First-principles data

At the rev-vdW-DF2 level, detachment of the CCH2CH2CHCHCH2CH2CH ring from Ru(cyclo[CCH2CH2CHCHCH2CH2CH])(CO)3* on Ru(0001), with the ring and Ru(CO)3 both remaining adsorbed (remark: the saddle is mainly another motion than the bond's breaking) shows a Ru-C bond length in the transition state (breaking bond) of 2.17 Å, an imaginary frequency of the transition state (magnitude, rigid slab) of 56 1/cm, a net Bader charge on the adsorbate in the activated complex of -1.23 e and a zero-point vibrational energy correction to the forward reaction barrier of -0.01 eV.